Simulation summary

Within HSE06+D3(BJ), a (V_O + 2F) defect near the interface of amorphous HfO2 with a WS2 monolayer (distance from interface 1 into the amorphous HfO2: 1.1 Å) (remark: one site in one model; the defect moves or rebonds away from this site; a lower structure may be missing; not checked against measurements) is found to have a binding energy (positive if bound) relative to 2 separate atoms of interstitial F 5.1 Å into the amorphous HfO2 (Fermi level at the VBM of monolayer WS2) of 3.05 eV, a binding energy (positive if bound) relative to 2 separate atoms of interstitial F 5.1 Å into the amorphous HfO2 (Fermi level at mid-gap of monolayer WS2) of 3.05 eV and a binding energy (positive if bound) relative to 2 separate atoms of interstitial F 5.1 Å into the amorphous HfO2 (Fermi level at the CBM of monolayer WS2) of 3.05 eV.